Within GGA-PBEsol, Ga replacing Ti (site 2 of 2) in La4Ti3O12 [R-3] (1/6 substitution) is found to have a net μ_spin per cell of 0.965 μB and a largest atomic spin magnetic moment of 0.162 μB.
The (100) surface of Li2AcBS4 [I-42m] (15.8 Å film) was studied in MS0 (remark: doubtful: it includes the strain energy of another functional's geometry), where its specific surface energy equals 0.73 J m-2.
Within r²SCAN+rVV10, a neutral vacant Co site in CoNi2Sb [P4/mmm] (calculated in a cell of 32 atoms) is found to have a density of states N(E) averaged over approximately E_F ± 0.4 eV of 0.816 states/eV per atom.
Within TASK, a neutral vacant Hf site (next to 3 Se and 3 Te) in a sheet of HfSeTe (calculated in a cell of 27 atoms) (remark: doubtful) is found to have a WF of 5.58 eV.